- CaZn2SO6 (R-3): r²SCAN minimum optical phonon frequency ω_min at the Γ point (imaginary modes negative) 122.1 1/cm, relative permittivity ε_r (electronic contribution, averaged over directions) 3.445, polarization-averaged long-wavelength refractive index 1.856, linear birefringence (e-ray index minus o-ray index) -0.151
- Al3Ca3CoCu2Sr3 (Cm), at 2 GPa: HSE03+SOC volume per atom 29 Å³ per atom